Simulation summary

O_i in the interface region of Al2O3 on As-terminated In0.5Ga0.5As(001) (3.1 Å into the In0.5Ga0.5As from interface 1, the upper As-terminated (001) face of In0.5Ga0.5As against Al2O3, bonded to 1 As + 1 Ga at charge 0, bonded to 1 Al + 1 Ga at charge -2) was studied in HSE06 (remark: one site in one model; one charge is only metastable; its depth differs with its charge; this method missed its lab check), where its E(0/-2) − E_V, with E_V of In0.5Ga0.5As equals 0.62 eV, its E_c − E(0/-2), In0.5Ga0.5As equals -0.10 eV, its Fermi level above the amorphous Al2O3 VBM at which charge states 0 and -2 have equal formation energy equals 4.69 eV and its E_C − E_t (0/-2, a-Al2O3) equals 0.75 eV.